Relaxed structures from a DFT study of these cases:
- W on Zn's site with added H near the interface of amorphous Al2O3 on amorphous InGaZn4O7
- W on Zn's site near the interface of amorphous Al2O3 on amorphous InGaZn4O7

They can include metastable forms and reference structures, such as a clean host or a free molecule. Learned potentials proposed many of the starting structures, and made any amorphous part.

A periodic cell (Al52Ga11HIn11O155WZn43, charge -1), relaxed in r2SCAN:
274
Lattice="11 0 0 0 11 0 0 0 25.5228" pbc="T T T"
Al 3.615 1.339 0.045
Zn 3.551 4.404 0.081
Zn 0.553 1.338 0.221
O 5.52 3.936 0.178
O 8.547 7.721 0.161
Al 10.654 4.575 0.347
Zn 2.197 6.988 0.421
Zn 5.045 8.617 0.36
Ga 6.628 0.458 0.505
Zn 10.479 7.906 0.531
O 6.984 9.693 0.57
In 7.469 5.755 0.674
O 3.167 8.848 0.788
Zn 8.613 2.234 1.424
O 5.903 7.189 1.385
O 2.926 5.594 1.456
O 3.951 1.837 1.7
O 10.42 1.523 1.825
O 7.726 3.861 2.045
O 6.849 1.319 2.103
O 10.805 4.448 2.132
O 0.821 7.613 2.149
In 7.71 8.391 2.119
In 5.67 3.136 2.297
Zn 4.41 6.493 2.404
O 8.406 6.463 2.493
Zn 1.278 5.701 2.607
Zn 2.356 8.896 2.643
Zn 10.731 10.857 2.799
O 9.535 9.326 2.893
O 1.677 10.674 3.019
Ga 3.054 0.938 3.085
Zn 0.315 2.749 3.184
O 4.807 4.805 3.292
In 8.933 4.738 3.563
O 3.749 7.892 3.636
O 6.946 9.578 3.618
Zn 10.533 7.786 3.723
Zn 6.35 0.555 3.811
O 2.16 2.453 3.751
O 4.429 10.921 3.765
O 5.422 2.42 4.44
Zn 5.216 9.001 4.393
O 1.9 5.491 4.454
Ga 8.647 10.006 4.566
O 10.195 3.316 4.721
In 3.341 3.875 4.712
Zn 5.736 5.712 4.738
O 10.293 0.143 4.775
O 9.905 6.215 4.834
O 0.897 8.424 5.009
Zn 2.537 7.314 5.106
O 7.522 4.924 5.175
O 7.679 0.426 5.333
Zn 1.077 10.398 5.289
O 6.363 7.367 5.401
Zn 4.466 0.74 5.6
O 8.979 8.544 5.614
In 0.303 4.899 5.77
Ga 8.165 6.798 5.754
Zn 9.451 1.611 5.857
O 2.596 0.471 5.998
O 4.651 4.685 6.066
In 6.473 3.266 6.169
O 5.082 9.797 6.217
O 1.831 3.673 6.651
O 3.298 7.768 6.817
In 10.731 8.256 6.882
Zn 6.688 10.832 6.945
Zn 1.588 1.721 6.968
Zn 5.334 8.029 7.022
O 5.479 1.507 7.114
O 8.199 2.437 7.149
Zn 3.113 9.776 7.214
O 0.558 6.286 7.415
O 1.075 9.808 7.386
O 10.766 1.577 7.533
O 8.577 6.696 7.564
Zn 4.693 5.171 7.942
O 6.248 4.069 8.189
Zn 2.321 6.922 8.217
Zn 9.712 2.909 8.446
Ga 1.961 3.917 8.519
O 5.616 6.834 8.461
Zn 4.246 1.328 8.6
O 6.997 9.935 8.589
Zn 0.097 10.951 8.588
Zn 7.309 5.673 8.685
Zn 6.947 2.336 8.763
O 2.559 2.207 8.904
Zn 10.29 5.813 8.906
In 8.551 8.541 8.877
O 3.967 10.413 8.872
O 3.113 5.235 9.055
O 8.852 4.527 9.2
O 0.431 4.101 9.483
O 9.619 10.239 9.741
O 2.299 7.764 9.925
O 5.606 1.631 10.039
O 8.614 2.075 10.09
Zn 5.737 10.391 10.078
O 1.234 0.055 10.225
O 7.642 7.269 10.338
Zn 5.681 7.495 10.268
O 10.409 7.055 10.417
In 2.902 9.665 10.523
Ga 8.513 0.361 10.744
Ga 8.436 3.794 10.858
In 2.143 1.785 11.012
Zn 3.413 5.354 11.056
O 6.675 4.094 11.178
Ga 1.041 7.297 11.161
O 4.806 8.967 11.188
Zn 10.905 10.098 11.278
Ga 5.337 2.806 11.437
Zn 0.354 4.428 11.445
O 3.491 3.408 11.515
O 7.052 10.662 11.509
O 4.933 6.346 11.699
O 3.465 0.287 11.751
Zn 8.918 6.901 11.775
O 9.507 4.865 11.892
O 0.503 2.582 12.134
O 1.691 5.789 12.102
O 1 8.838 12.142
O 9.607 0.127 12.283
Zn 6.297 5.345 12.624
Zn 4.802 7.946 12.897
Zn 7.713 9.695 12.995
Ga 10.073 1.705 13.059
H 4.665 4.704 13.061
O 8.43 2.565 13.192
O 8.967 8.232 13.326
Al 3.994 0.426 13.38
O 2.988 1.864 13.693
O 7.735 5.914 13.73
O 5.413 1.394 13.782
Zn 9.041 4.525 13.781
Zn 10.864 8.553 13.754
W 4.329 3.251 13.86
O 3.124 7.506 13.859
Al 2.045 6.1 13.991
Zn 1.273 2.809 14.127
O 6.357 8.459 14.079
O 2.716 4.39 14.223
Ga 7.099 1.939 14.329
O 0.427 6.798 14.352
O 4.148 10.002 14.406
O 0.089 1.236 14.472
O 10.644 3.955 14.534
O 6.172 3.729 14.564
O 7.269 10.803 14.673
Al 7.794 7.411 14.766
O 1.248 9.642 14.833
Al 2.838 8.864 14.94
Al 5.798 9.832 15.258
Al 0.348 10.961 15.592
O 4.173 2.836 15.84
Al 6.207 4.985 15.926
O 7.92 1.831 15.991
O 4.483 5.387 16.019
O 9.143 7.655 16.009
O 9.721 10.319 16.027
O 2.018 5.957 16.061
O 6.792 6.622 16.088
Al 0.356 6.716 16.11
Al 8.163 0.11 16.174
Al 10.831 3.864 16.242
Al 2.986 4.288 16.185
O 1.499 3.196 16.287
O 5.321 0.165 16.604
O 3.25 8.357 16.572
O 6.471 9.024 16.702
O 7.622 4.334 16.878
O 10.367 5.473 16.857
Al 9.815 8.872 17.049
O 0.914 0.506 17.085
Al 4.798 1.766 17.096
O 0.459 8.205 17.119
O 9.917 2.923 17.335
Al 3.528 6.385 17.351
Al 1.606 1.964 17.589
Al 8.034 2.681 17.559
Al 8.746 5.503 17.618
Al 6.439 7.503 17.703
Al 2.047 8.632 17.862
O 7.734 10.968 17.881
O 3.283 1.53 17.998
O 3.143 4.605 17.96
Al 6.075 10.265 18.026
O 6.118 2.542 18.076
O 5.064 6.521 18.338
O 7.782 6.65 18.557
O 2.495 7.141 18.63
O 9.538 9.423 18.714
O 2.31 10.019 18.875
O 1.105 2.915 18.984
O 5.869 8.815 19.044
O 8.766 1.929 19.127
Al 10.207 3.089 19.171
O 9.155 4.592 19.163
Al 8.952 0.146 19.288
Al 3.378 0.358 19.314
O 5.152 0.224 19.36
Al 2.518 4.151 19.532
Al 5.726 3.111 19.696
O 6.44 4.705 20.039
Al 5.181 5.949 20.011
O 3.945 3.066 20.142
O 1.13 5.286 20.065
Al 10.036 8.496 20.104
Al 8.132 5.648 20.178
O 0.764 8.398 20.161
O 10.699 0.268 20.282
Al 2.042 6.937 20.335
Al 1.209 10.135 20.445
O 9.329 6.996 20.481
O 3.578 5.561 20.62
Al 5.019 8.64 20.577
O 7.783 10.779 20.6
O 2.458 0.414 20.826
Al 6.151 0.357 20.93
O 10.524 3.04 20.991
O 3.302 8.321 20.994
O 5.965 2.1 21.136
O 5.852 7.151 21.155
Al 0.555 4.394 21.45
Al 10.758 1.431 21.703
O 9.557 9.187 21.675
O 5.286 9.984 21.654
Al 4.32 2.611 21.862
O 2.163 3.783 22.048
O 8.343 5.556 22.038
O 1.827 6.618 22.146
Al 9.029 7.291 22.21
Al 8.424 10.463 22.26
O 0.952 10.069 22.391
O 9.244 1.117 22.549
Al 3.279 5.322 22.513
Al 2.356 0.317 22.619
O 3.989 1.135 22.773
O 4.709 4.074 22.816
Al 2.965 8.052 22.763
O 6.827 0.327 22.967
O 1.085 1.622 22.951
O 10.759 4.837 22.98
O 7.621 7.962 22.98
O 4.211 6.813 23.146
Al 5.971 7.214 23.064
O 10.434 7.484 23.288
O 7.536 3.372 23.397
Al 8.93 4.589 23.357
Al 10.616 9.294 23.409
Al 5.059 10.537 23.392
O 3.257 9.83 23.492
Al 7.893 1.657 23.552
Al 0.814 6.353 23.688
Al 1.659 3.267 23.789
O 8.957 9.935 23.922
Al 6.027 4.219 24.002
O 2.274 5.087 24.102
O 5.737 8.855 24.079
O 6.54 5.879 24.174
O 1.935 7.851 24.235
Al 7.697 8.86 24.571
O 3.049 2.743 24.761
Al 2.1 9.562 25.016
O 5.035 0.392 25.077
O 0.4 3.166 25.109
O 9.045 4.72 25.131
O 0.286 9.515 25.116
O 7.994 1.44 25.268
O 2.162 0.328 25.447
O 0.323 6.149 25.454

A periodic cell (Al52Ga11HIn11O155WZn43, charge +1), relaxed in r2SCAN:
274
Lattice="11 0 0 0 11 0 0 0 25.5228" pbc="T T T"
Al 3.624 1.366 0.029
Zn 3.57 4.409 0.046
Zn 0.555 1.352 0.181
O 5.524 3.923 0.162
O 8.553 7.747 0.166
Al 10.677 4.584 0.348
Zn 2.231 6.979 0.392
Zn 5.088 8.643 0.376
Ga 6.641 0.493 0.515
Zn 10.502 7.896 0.45
O 6.993 9.722 0.585
In 7.553 5.809 0.666
O 3.207 8.861 0.779
Zn 8.612 2.311 1.409
O 2.983 5.602 1.44
O 6.001 7.202 1.422
O 3.925 1.885 1.693
O 10.417 1.554 1.8
O 7.747 3.978 2.047
O 6.863 1.367 2.114
O 10.842 4.459 2.14
O 0.879 7.59 2.084
In 7.737 8.439 2.129
In 5.696 3.192 2.258
Zn 4.458 6.515 2.375
Zn 1.351 5.675 2.587
O 8.683 6.581 2.552
Zn 2.368 8.883 2.609
Zn 10.668 10.885 2.736
Ga 3.05 0.954 3.042
O 9.54 9.331 2.975
O 1.661 10.679 2.976
Zn 0.324 2.76 3.164
O 4.863 4.862 3.301
Zn 10.487 7.649 3.501
In 8.946 4.792 3.619
O 3.791 7.905 3.614
O 6.969 9.601 3.658
Zn 6.328 0.625 3.841
O 4.403 10.965 3.799
O 2.137 2.384 3.872
O 5.457 2.494 4.388
Zn 5.248 8.995 4.379
O 1.934 5.438 4.459
Ga 8.663 10.005 4.629
O 10.19 3.339 4.717
In 3.442 3.84 4.657
O 10.297 0.162 4.767
Zn 5.775 5.731 4.776
O 0.955 8.394 4.823
O 9.941 6.345 5.027
Zn 1.091 10.347 4.995
Zn 2.606 7.257 5.053
O 7.681 0.454 5.349
O 7.576 4.979 5.268
O 6.393 7.381 5.471
Zn 4.316 0.555 5.669
Zn 9.403 1.61 5.847
In 0.353 4.831 5.778
Ga 8.159 6.845 5.874
O 8.907 8.682 5.919
O 2.432 0.233 6.107
O 4.673 4.684 6.083
In 6.443 3.25 6.17
O 5.064 9.744 6.198
In 10.809 8.01 6.565
Zn 1.429 1.714 6.662
O 1.845 3.592 6.716
O 3.256 7.677 6.825
Zn 6.644 10.796 6.887
O 5.393 1.467 7.046
Zn 5.273 8.02 7.05
O 8.193 2.461 7.163
Zn 2.869 9.607 7.288
O 10.741 1.499 7.534
O 0.547 6.2 7.457
O 0.887 9.38 7.634
O 8.668 6.769 7.723
Zn 4.654 5.109 7.967
O 6.209 3.999 8.257
Zn 2.29 6.834 8.251
O 5.648 6.775 8.449
Zn 4.175 1.222 8.527
Zn 9.714 2.859 8.493
O 6.892 9.857 8.53
Zn 0.091 10.866 8.517
Ga 1.939 3.805 8.578
Zn 6.963 2.257 8.724
Zn 7.296 5.58 8.74
O 3.868 10.318 8.826
Zn 10.254 5.713 8.926
In 8.318 8.454 8.98
O 3.093 5.143 9.124
O 2.686 2.237 9.155
O 8.786 4.451 9.337
O 0.38 4.014 9.519
O 9.551 10.047 9.633
O 5.653 1.394 9.933
O 2.335 7.679 9.958
Zn 5.683 10.284 10.043
O 8.62 1.957 10.097
Zn 5.553 7.409 10.25
O 1.159 10.987 10.206
O 10.394 7.003 10.398
O 7.544 7.166 10.459
In 2.84 9.614 10.506
Ga 8.513 0.223 10.692
Ga 8.417 3.631 10.986
In 2.074 1.715 11.074
Zn 3.458 5.16 11.099
Ga 1.051 7.191 11.138
O 4.75 8.912 11.176
Zn 10.864 9.91 11.167
Ga 5.409 2.423 11.386
O 6.646 3.784 11.42
Zn 0.268 4.385 11.496
O 7.073 10.472 11.452
O 3.391 0.24 11.742
O 4.921 6.266 11.714
Zn 8.949 6.846 11.763
O 3.834 3.303 11.851
O 9.407 4.857 11.992
O 0.477 2.534 12.145
O 1.702 5.694 12.103
O 0.914 8.705 12.151
O 9.612 10.966 12.22
Zn 6.279 5.276 12.599
Zn 4.786 7.913 12.881
Ga 10.096 1.542 12.998
Zn 7.68 9.546 12.983
O 8.489 2.459 13.091
O 5.402 1.589 13.196
Al 3.938 0.479 13.347
H 4.719 4.806 13.332
O 8.888 8.022 13.457
O 2.967 1.854 13.818
Zn 10.842 8.435 13.784
Zn 9.002 4.417 13.874
Al 2.095 6.076 13.947
O 3.134 7.521 13.861
W 4.328 3.328 14.061
O 7.481 5.646 14.098
O 6.317 8.442 14.097
Ga 7.168 1.801 14.239
Zn 1.234 2.716 14.205
O 2.626 4.333 14.209
O 4.147 10.071 14.392
O 0.019 1.158 14.479
O 0.513 6.74 14.452
O 6.235 3.413 14.562
O 10.649 3.931 14.559
O 7.159 10.861 14.593
O 1.205 9.609 14.8
Al 7.661 7.352 14.885
Al 2.821 8.903 14.925
Al 5.758 9.829 15.272
O 4.621 4.919 15.514
Al 6.43 4.97 15.634
Al 0.263 10.877 15.598
O 7.99 1.778 15.946
O 4.062 2.671 15.896
O 9.615 10.153 15.955
O 2.242 5.985 16.117
O 6.494 6.671 16.122
Al 8.091 0.042 16.183
Al 3.019 4.247 16.244
Al 0.566 6.668 16.205
O 8.965 7.399 16.248
O 1.513 3.202 16.329
Al 10.847 3.861 16.265
O 5.332 0.163 16.607
O 3.206 8.452 16.585
O 7.806 4.409 16.695
O 6.629 9.102 16.673
O 10.541 5.469 16.925
O 0.856 0.464 17.07
O 0.422 8.22 17.087
Al 9.724 8.77 17.078
Al 4.798 1.741 17.183
O 9.972 2.878 17.334
Al 8.097 2.729 17.482
Al 8.811 5.687 17.515
Al 3.41 6.457 17.508
Al 1.562 1.922 17.611
Al 6.379 7.528 17.71
O 7.737 0.03 17.91
Al 1.983 8.753 17.86
O 3.252 1.519 18.032
O 6.151 2.608 18.024
O 3.23 4.653 17.97
Al 6.103 10.309 18.049
O 4.985 6.548 18.325
O 7.713 6.666 18.548
O 2.368 7.237 18.647
O 9.523 9.449 18.701
O 2.289 10.078 18.918
O 1.127 2.942 18.99
O 5.785 8.839 18.985
O 8.751 2.001 19.127
O 9.172 4.667 19.073
Al 10.201 3.152 19.163
Al 8.96 0.216 19.293
O 5.172 0.287 19.352
Al 3.383 0.393 19.372
Al 2.547 4.162 19.557
Al 5.78 3.131 19.678
O 6.453 4.734 20.022
O 1.14 5.318 20.049
Al 5.188 5.962 20.008
O 3.986 3.079 20.128
Al 8.14 5.674 20.124
Al 10.013 8.556 20.115
O 0.737 8.451 20.195
O 10.691 0.308 20.285
Al 1.988 6.991 20.361
O 9.305 7.05 20.453
Al 1.198 10.179 20.489
O 3.579 5.582 20.603
Al 4.999 8.663 20.57
O 7.795 10.803 20.6
O 2.455 0.454 20.864
Al 6.174 0.392 20.95
O 10.512 3.087 20.981
O 3.287 8.348 20.989
O 6.004 2.135 21.134
O 5.851 7.186 21.131
Al 0.564 4.425 21.434
O 5.289 10.01 21.636
Al 10.753 1.482 21.701
O 9.562 9.222 21.694
Al 4.36 2.636 21.857
O 2.175 3.813 22.02
O 8.37 5.57 22.009
O 1.828 6.643 22.147
Al 9.032 7.304 22.196
Al 8.433 10.497 22.268
O 0.954 10.109 22.415
Al 3.293 5.345 22.499
O 9.248 1.151 22.554
Al 2.362 0.358 22.65
O 4.015 1.161 22.771
O 4.728 4.107 22.807
Al 2.976 8.079 22.764
O 1.081 1.665 22.949
O 6.83 0.354 22.96
O 10.78 4.856 22.973
O 7.63 7.976 22.977
O 4.222 6.84 23.13
Al 5.982 7.235 23.057
Al 8.949 4.607 23.335
O 10.434 7.504 23.291
O 7.549 3.404 23.392
Al 10.615 9.323 23.409
Al 5.066 10.562 23.391
O 3.272 9.851 23.49
Al 7.894 1.69 23.553
Al 0.819 6.367 23.676
Al 1.663 3.299 23.77
O 8.956 9.964 23.934
Al 6.045 4.248 23.999
O 2.292 5.108 24.087
O 5.756 8.879 24.083
O 6.549 5.909 24.187
O 1.943 7.872 24.234
Al 7.695 8.885 24.564
O 3.054 2.758 24.73
Al 2.118 9.575 25.014
O 5.048 0.413 25.087
O 0.419 3.185 25.105
O 9.071 4.737 25.121
O 0.296 9.534 25.12
O 7.996 1.481 25.271
O 2.174 0.346 25.426
O 0.342 6.15 25.437

A periodic cell (Al52Ga11HIn11O155WZn43, charge +2, net moment 1 μB), relaxed in r2SCAN:
274
Lattice="11 0 0 0 11 0 0 0 25.5228" pbc="T T T"
O 2.203 0.334 -0.002
Zn 3.597 4.412 0.038
Al 3.642 1.366 0.05
Zn 0.577 1.349 0.164
O 5.557 3.94 0.17
O 8.567 7.746 0.172
Zn 2.284 6.956 0.345
Al 10.704 4.591 0.352
Zn 10.529 7.906 0.416
Zn 5.11 8.649 0.374
Ga 6.668 0.507 0.512
In 7.561 5.821 0.65
O 7.016 9.735 0.585
O 3.229 8.841 0.783
Zn 8.636 2.337 1.395
O 3.003 5.603 1.446
O 6.029 7.207 1.436
O 3.953 1.905 1.712
O 10.444 1.586 1.809
O 6.889 1.385 2.115
O 7.78 4.007 2.063
O 0.884 7.612 2.096
In 7.759 8.457 2.118
In 5.728 3.211 2.248
O 10.861 4.479 2.151
Zn 4.468 6.539 2.366
Zn 1.362 5.716 2.571
O 8.732 6.63 2.602
Zn 2.373 8.894 2.593
Zn 10.69 10.909 2.722
Ga 3.06 0.967 3.04
O 9.55 9.375 2.955
O 1.673 10.689 3.008
Zn 0.343 2.784 3.164
O 4.888 4.888 3.293
Zn 10.476 7.673 3.492
In 8.968 4.823 3.632
O 3.798 7.919 3.62
O 6.967 9.614 3.639
Zn 6.316 0.643 3.836
O 4.401 10.991 3.827
O 2.156 2.407 3.871
O 5.483 2.53 4.37
Zn 5.275 8.984 4.386
O 1.954 5.455 4.45
In 3.467 3.858 4.609
Ga 8.661 10.033 4.593
O 10.22 3.374 4.728
O 10.299 0.193 4.761
Zn 5.773 5.749 4.784
O 0.937 8.396 4.843
Zn 1.073 10.347 5.008
O 9.966 6.334 5.061
Zn 2.607 7.292 5.052
O 7.678 0.464 5.34
O 7.583 5.011 5.271
O 6.375 7.39 5.495
Zn 4.29 0.506 5.704
In 0.385 4.852 5.767
O 8.915 8.679 5.833
Zn 9.406 1.605 5.855
Ga 8.146 6.875 5.877
O 4.653 4.688 6.071
O 2.404 0.217 6.152
In 6.438 3.261 6.157
O 5.093 9.747 6.191
In 10.77 7.98 6.57
Zn 1.448 1.707 6.747
O 1.813 3.594 6.717
O 3.23 7.702 6.836
Zn 6.659 10.801 6.885
O 5.376 1.47 7.034
O 8.188 2.468 7.135
Zn 5.264 8.07 7.096
Zn 2.777 9.591 7.359
O 10.726 1.508 7.548
O 0.551 6.183 7.465
O 0.802 9.375 7.642
O 8.713 6.869 7.717
Zn 4.662 5.121 7.959
O 6.229 4.034 8.217
Zn 2.295 6.825 8.261
O 5.63 6.787 8.45
Zn 4.168 1.192 8.529
Zn 9.706 2.879 8.482
O 6.867 9.818 8.511
Ga 1.943 3.817 8.573
Zn 0.071 10.88 8.55
Zn 6.95 2.288 8.705
Zn 7.3 5.638 8.742
O 3.832 10.294 8.847
Zn 10.267 5.756 8.987
O 2.639 2.205 9.089
O 3.107 5.135 9.117
In 8.33 8.481 9.063
O 8.79 4.486 9.26
O 0.381 4.031 9.492
O 9.531 10.099 9.652
O 5.642 1.425 9.901
O 2.312 7.66 9.958
Zn 5.655 10.279 10.036
O 8.59 2.012 10.057
O 1.17 -0.001 10.208
Zn 5.556 7.388 10.276
O 7.543 7.119 10.422
O 10.357 7.079 10.426
In 2.823 9.587 10.575
Ga 8.493 0.297 10.693
Ga 8.4 3.694 10.933
In 2.103 1.714 11.061
Zn 3.437 5.22 11.125
Ga 1.023 7.22 11.169
O 4.751 8.9 11.188
Zn 10.847 9.984 11.215
Ga 5.402 2.472 11.349
O 6.632 3.83 11.383
O 7.051 10.523 11.409
Zn 0.336 4.378 11.479
O 3.476 0.277 11.696
O 4.933 6.255 11.731
O 3.776 3.292 11.786
O 9.496 4.82 11.884
Zn 8.875 6.833 11.852
O 0.526 2.546 12.143
O 1.694 5.712 12.097
O 1.015 8.801 12.1
O 9.606 0.096 12.19
Zn 6.251 5.235 12.703
Zn 4.806 7.888 12.914
Ga 10.076 1.65 13.021
Zn 7.665 9.674 12.987
O 8.457 2.547 13.11
O 5.43 1.676 13.196
Al 3.993 0.482 13.319
O 8.96 8.25 13.319
H 4.638 4.867 13.354
O 7.758 5.915 13.674
Zn 10.864 8.561 13.745
O 2.978 1.82 13.807
Zn 9.077 4.537 13.803
O 3.104 7.522 13.844
W 4.274 3.329 13.993
Al 2.026 6.105 14.041
O 6.354 8.469 14.08
Zn 1.254 2.717 14.221
O 2.625 4.357 14.245
Ga 7.126 1.977 14.281
O 0.39 6.782 14.312
O 4.17 10.073 14.358
O 0.034 1.181 14.452
O 6.183 3.669 14.643
O 10.637 3.912 14.555
O 7.137 10.932 14.584
Al 7.803 7.395 14.764
O 1.232 9.65 14.798
Al 2.836 8.908 14.909
Al 5.777 9.835 15.255
Al 0.291 10.928 15.595
O 4.145 2.837 15.889
O 7.939 1.843 15.95
Al 6.201 4.968 16.005
O 4.454 5.332 15.975
O 1.99 5.984 16.037
O 9.194 7.603 15.979
O 9.639 10.282 15.968
Al 8.093 0.106 16.145
O 6.757 6.631 16.053
Al 0.273 6.746 16.084
Al 2.908 4.3 16.245
O 1.471 3.175 16.325
Al 10.808 3.852 16.27
O 3.263 8.404 16.537
O 5.316 0.176 16.59
O 6.616 9.093 16.664
O 7.631 4.335 16.917
O 10.375 5.461 16.872
Al 9.779 8.868 17.045
O 0.844 0.494 17.084
O 0.447 8.24 17.088
Al 4.78 1.764 17.15
Al 3.525 6.408 17.347
O 9.901 2.916 17.368
Al 1.56 1.931 17.63
Al 8.031 2.646 17.564
Al 8.775 5.48 17.666
Al 6.466 7.528 17.682
Al 2.04 8.664 17.834
O 7.732 0.066 17.879
O 3.253 1.523 18.006
O 3.123 4.646 17.973
Al 6.103 10.304 18.029
O 6.112 2.556 18.073
O 5.091 6.509 18.283
O 7.807 6.676 18.529
O 2.509 7.182 18.609
O 9.51 9.447 18.698
O 2.308 10.039 18.861
O 1.099 2.923 19.009
O 5.844 8.825 18.982
O 8.746 1.967 19.176
Al 10.196 3.105 19.21
O 9.185 4.627 19.211
Al 8.962 0.183 19.297
Al 3.388 0.357 19.323
O 5.166 0.245 19.351
Al 2.528 4.165 19.553
Al 5.756 3.138 19.704
O 6.462 4.737 20.034
Al 5.199 5.975 19.985
O 3.972 3.092 20.137
O 1.145 5.312 20.063
O 0.762 8.416 20.142
Al 10.033 8.532 20.096
Al 8.14 5.681 20.202
O 10.709 0.287 20.275
Al 2.047 6.967 20.318
Al 1.22 10.148 20.439
O 9.311 7.043 20.485
O 3.598 5.592 20.606
Al 5.031 8.669 20.557
O 7.792 10.781 20.601
O 2.47 0.432 20.822
Al 6.17 0.383 20.934
O 10.534 3.058 21.024
O 3.312 8.358 20.976
O 5.991 2.124 21.14
O 5.875 7.184 21.126
Al 0.573 4.416 21.445
O 5.308 10.002 21.65
Al 10.78 1.442 21.709
O 9.589 9.215 21.687
Al 4.346 2.637 21.863
O 2.188 3.808 22.04
O 8.369 5.588 22.06
O 1.85 6.651 22.136
Al 9.051 7.323 22.218
Al 8.438 10.479 22.265
O 0.984 10.084 22.381
Al 3.311 5.356 22.495
Al 2.386 0.335 22.607
O 9.266 1.126 22.553
Al 2.983 8.088 22.745
O 4.018 1.155 22.769
O 4.739 4.105 22.816
O 6.847 0.35 22.979
O 1.11 1.631 22.967
O 10.796 4.865 22.984
O 7.639 7.996 22.977
O 4.236 6.854 23.13
Al 5.993 7.245 23.051
O 10.45 7.513 23.315
O 7.575 3.401 23.401
Al 8.977 4.602 23.351
Al 10.641 9.332 23.393
Al 5.085 10.571 23.394
Al 7.92 1.682 23.549
O 3.283 9.863 23.501
Al 0.838 6.373 23.666
Al 1.687 3.288 23.774
O 8.981 9.958 23.934
Al 6.067 4.252 23.991
O 2.317 5.116 24.096
O 5.771 8.886 24.095
O 6.553 5.919 24.195
O 1.957 7.882 24.227
Al 7.709 8.895 24.563
O 3.069 2.754 24.749
Al 2.143 9.582 25.02
O 5.068 0.425 25.099
O 0.435 3.186 25.108
O 9.09 4.738 25.141
O 0.32 9.557 25.111
O 8.031 1.488 25.274
O 0.372 6.156 25.443
